At the harmonic transition-state theory on r2SCAN+rVV10//rev-vdW-DF2 level, the reaction Rh(acac)(cod)* + O* → Rh(cyclo[CH2CH2CHCHCH2CHCHCH])(acac)* + OH* on Rh(211) (acac: acetylacetonate, cod: 1,5-cyclooctadiene) (remark: the same calculation in rev-vdW-DF2 missed its lab check on barriers; the barrier may be far too high, as the path may not begin at the reactant's lowest pose; the slab's lower magnetic state isn't used) shows a common logarithm of the rate constant of the forward reaction in s⁻¹ per site, at 200 °C and unit coverages of -3.5, a common logarithm of the rate constant of the forward reaction in s⁻¹ per site, at 300 °C and unit coverages of -0.6 and a common logarithm of the rate constant of the forward reaction in s⁻¹ per site, at 400 °C and unit coverages of 1.5.

According to harmonic transition-state theory on rev-vdW-DF2, the dissociation of adsorbed C2H4 into adsorbed CH2CH and H on Ir(100) (remark: this method missed its lab check on barriers) has a log10 of the forward rate coefficient in s⁻¹ at 200 °C of 11.2, a log10 of the forward rate coefficient in s⁻¹ at 300 °C of 11.4, a log10 of the forward rate coefficient in s⁻¹ at 400 °C of 11.6, a log10 of the backward rate constant in site⁻¹ s⁻¹ at 300 °C and unit coverages of 6.4 and a log10 of the reactive sticking coefficient at 300 °C of 0.0.

At the harmonic transition-state theory on rev-vdW-DF2 level, the reaction CH2CHNH2* → CHCHNH2* + H* on Al-terminated NiAl(100) (remark: this method missed its lab check on barriers) shows a log10 of the forward rate coefficient in s⁻¹ at 200 °C of 0.8, a log10 of the forward rate coefficient in s⁻¹ at 300 °C of 3.0, a log10 of the forward rate coefficient in s⁻¹ at 400 °C of 4.5, a log10 of the backward rate constant in site⁻¹ s⁻¹ at 300 °C and unit coverages of 0.1 and a log10 of the reactive sticking coefficient at 300 °C of 0.0.

At the harmonic transition-state theory on r2SCAN+rVV10//rev-vdW-DF2 level, the reaction Al(CH3CH(CH2)CH3)2(hfac)* → Al(CH3CH(CH2)CH3)2* + hfac* on Al/Cu-terminated θ-CuAl2(101) (hfac: hexafluoroacetylacetonate) (remark: the same calculation in rev-vdW-DF2 missed its lab check on barriers; the surface itself rearranges; DFT didn't follow the whole path) shows a log10 of the forward rate coefficient in s⁻¹ at 200 °C of 2.4, a log10 of the forward rate coefficient in s⁻¹ at 300 °C of 4.6, a log10 of the forward rate coefficient in s⁻¹ at 400 °C of 6.1, a log10 of the backward rate constant in site⁻¹ s⁻¹ at 300 °C and unit coverages of 6.6 and a log10 of the reactive sticking coefficient at 300 °C of 0.0.

At the harmonic transition-state theory on optB88-vdW//rev-vdW-DF2 level, MoCl4(ads) → MoCl3(ads) + Cl(ads) on MoSi2(112) (tetragonal, Si termination, I precoverage 5.6 nm⁻²) (1.24 nm² cell) (remark: the same calculation in rev-vdW-DF2 missed its lab check on clean surfaces' barriers; the surface itself rearranges; the layer rearranges into a higher form than its reference, and a lower one may exist; the barrier may be too high, as the path starts above the reactants' lowest state; the saddle has no imaginary mode on a rigid slab; the search may have missed a lower arrangement of the layer; may be too fast, as any rise to the separated fragments isn't counted) shows a log10 of the forward rate coefficient in s⁻¹ at 200 °C of 3.5, a log10 of the forward rate coefficient in s⁻¹ at 300 °C of 4.9 and a log10 of the forward rate coefficient in s⁻¹ at 400 °C of 6.0.

At the harmonic transition-state theory on optB88-vdW//rev-vdW-DF2 level, the Zr(CH2)(CH3)* → Zr(CH3)* + CH2* step on Al-terminated D0₂₃ ZrAl3(110) (remark: the same calculation in rev-vdW-DF2 missed its lab check on barriers; the saddle has no imaginary mode on a rigid slab) shows a log10 of the forward rate coefficient in s⁻¹ at 200 °C of 3.6, a log10 of the forward rate coefficient in s⁻¹ at 300 °C of 5.2, a log10 of the forward rate coefficient in s⁻¹ at 400 °C of 6.4 and a log10 of the backward rate constant in site⁻¹ s⁻¹ at 300 °C and unit coverages of 4.3.

According to harmonic transition-state theory on RPBE//rev-vdW-DF2, the dissociation of adsorbed N2H4 to adsorbed NH2NH and H on Mo(110) with 2.3 preadsorbed acetylacetonate ligands per nm² (1.75 nm² cell, acac: acetylacetonate) (remark: the layer has a lower arrangement that the search missed) has a log10 of the forward rate coefficient in s⁻¹ at 200 °C of 4.5, a log10 of the forward rate coefficient in s⁻¹ at 300 °C of 6.1, a log10 of the forward rate coefficient in s⁻¹ at 400 °C of 7.2 and a log10 of the backward rate constant in site⁻¹ s⁻¹ at 300 °C and unit coverages of -1.2.

According to harmonic transition-state theory on optB88-vdW//rev-vdW-DF2, the elementary step HCHO* → HCO* + H* on the Ru(0001) surface precovered by 3.1 Me-amd nm⁻² (1.59 nm² cell, Me-amd: N,N'-dimethylacetamidinate) (remark: the same calculation in rev-vdW-DF2 missed its lab check on clean surfaces' barriers) has a log10 of the forward rate coefficient in s⁻¹ at 200 °C of 12.8, a log10 of the forward rate coefficient in s⁻¹ at 300 °C of 12.9 and a log10 of the forward rate coefficient in s⁻¹ at 400 °C of 12.9.

At the harmonic transition-state theory on rev-vdW-DF2 level, the surface reaction SiHCl3* → SiHCl2* + Cl* over Si-terminated CoSi2(111) with a preadsorbed Cl density of 9.0 per nm² (1.12 nm² cell) (remark: this method missed its lab check on clean surfaces' barriers; the surface itself rearranges; the barrier may be too high, as the path starts above the reactants' lowest state; the saddle has no imaginary mode on a rigid slab; may include a further rebuilding of the surface; the saddle is mainly another motion than the bond's breaking) shows a log10 of the forward rate coefficient in s⁻¹ at 200 °C of -25.8, a log10 of the forward rate coefficient in s⁻¹ at 300 °C of -19.2 and a log10 of the forward rate coefficient in s⁻¹ at 400 °C of -14.6.

According to harmonic transition-state theory on rev-vdW-DF2, the reaction NiCl* → Ni* + Cl* on Al-terminated Ni2Al3(10-11) (remark: this method missed its lab check on barriers) has a log10 of the forward rate coefficient in s⁻¹ at 200 °C of 9.1, a log10 of the forward rate coefficient in s⁻¹ at 300 °C of 9.7, a log10 of the forward rate coefficient in s⁻¹ at 400 °C of 10.1 and a log10 of the backward rate constant in site⁻¹ s⁻¹ at 300 °C and unit coverages of 10.8.

According to harmonic transition-state theory on optB88-vdW//rev-vdW-DF2, SiI2CH3(a) → SiICH3(a) + I(a) on Ti5Si3(0001)-Si/Ti (remark: the same calculation in rev-vdW-DF2 missed its lab check on barriers; the program warned about an electronic state; no saddle was found on the path) has a log10 of the forward rate coefficient in s⁻¹ at 200 °C of 6.7, a log10 of the forward rate coefficient in s⁻¹ at 300 °C of 8.1, a log10 of the forward rate coefficient in s⁻¹ at 400 °C of 9.0 and a log10 of the backward rate constant in site⁻¹ s⁻¹ at 300 °C and unit coverages of -2.7.

According to harmonic transition-state theory on optB88-vdW//rev-vdW-DF2, dissociation of adsorbed Si2H6 into 2 adsorbed SiH3 on the Si-terminated Mo3Si(110) surface precovered with 5.9 I per nm² (1.35 nm² cell) (remark: the same calculation in rev-vdW-DF2 missed its lab check on clean surfaces' barriers; it may split as it lands; the layer rearranges into a higher form than its reference, and a lower one may exist) has a log10 of the forward rate coefficient in s⁻¹ at 200 °C of -9.9, a log10 of the forward rate coefficient in s⁻¹ at 300 °C of -6.4 and a log10 of the forward rate coefficient in s⁻¹ at 400 °C of -3.9.

According to harmonic transition-state theory on r2SCAN+rVV10//rev-vdW-DF2, Mo(PF3)2(a) → Mo(PF3)(a) + PF3(a) at the Si-terminated Mo5Si3(110) surface (remark: the same calculation in rev-vdW-DF2 missed its lab check on barriers; an earlier saddle may be higher) has a log10 of the forward rate coefficient in s⁻¹ at 200 °C of -7.7, a log10 of the forward rate coefficient in s⁻¹ at 300 °C of -4.1 and a log10 of the forward rate coefficient in s⁻¹ at 400 °C of -1.6.

At the harmonic transition-state theory on optB88-vdW//rev-vdW-DF2 level, CH2NH2(ads) → CH2NH(ads) + H(ads) on NiSi(010) (Ni/Si termination, b < a < c) (remark: the same calculation in rev-vdW-DF2 missed its lab check on barriers) shows a log10 of the forward rate coefficient in s⁻¹ at 200 °C of 5.3, a log10 of the forward rate coefficient in s⁻¹ at 300 °C of 6.6, a log10 of the forward rate coefficient in s⁻¹ at 400 °C of 7.6 and a log10 of the backward rate constant in site⁻¹ s⁻¹ at 300 °C and unit coverages of 3.5.

According to harmonic transition-state theory on rev-vdW-DF2, the cleavage of AlI3* into AlI2* and I* on the (111) face of Al/Sc-terminated Al3Sc predosed with 2.5 acac per square nanometre (2.03 nm² cell, acac: acetylacetonate) (remark: this method missed its lab check on clean surfaces' barriers; the layer rearranges into a higher form than its reference, and a lower one may exist; an adsorbed state may be short-lived; may be too fast, as any rise to the separated fragments isn't counted) has a log10 of the forward rate coefficient in s⁻¹ at 200 °C of 11.8, a log10 of the forward rate coefficient in s⁻¹ at 300 °C of 11.9 and a log10 of the forward rate coefficient in s⁻¹ at 400 °C of 11.9.

At the harmonic transition-state theory on optB88-vdW//rev-vdW-DF2 level, SiH3CH3* → SiH2CH3* + H* on Cl-precovered Co/Si-terminated CoSi(100) (8.5 Cl/nm²) (1.17 nm² cell) (remark: the same calculation in rev-vdW-DF2 missed its lab check on clean surfaces' barriers; the surface itself rearranges) shows a log10 of the forward rate coefficient in s⁻¹ at 200 °C of -1.9, a log10 of the forward rate coefficient in s⁻¹ at 300 °C of 0.2, a log10 of the forward rate coefficient in s⁻¹ at 400 °C of 1.7 and a decadic logarithm of the reactive sticking coefficient at 300 °C in the absence of blocking by the layer of -11.5.